bare α-Al2O3(1-102), ordered monolayer of the thiol C18H38S (R-SH → RS* + H*, R = octadecyl, H* on a surface anion), 4.11 molecules per nm², 1 per cell | rev-vdW-DF2 (remark: not checked against measurements) | ΔE_rxn per molecule (vs uncoated surface + gas, negative if favourable): -2.96 eV | grafting energy per unit area from the vapour onto the ungrafted surface (negative = favourable): -12.2 eV/nm²